{"formula": "F occupying the oxygen site in a-InGaZnO4", "case": "oxygen position formerly bound to three zinc atoms at 1.92, 1.95 and 2.22 Å and one indium atom at 2.09 Å", "xc": "HSE06 (relaxed in HSE06)", "remark": "a learned potential made the glass; not checked against measurements; one site in one model", "energy change on filling the oxygen vacancy from ½F2 (charge 0 before and +1 after, Fermi level at the conduction band edge, negative if favourable) [eV]": -4.36, "energy change on filling the oxygen vacancy from ½F2 (charge +2 before and +1 after, Fermi level at the conduction band edge, negative if favourable) [eV]": -4.79}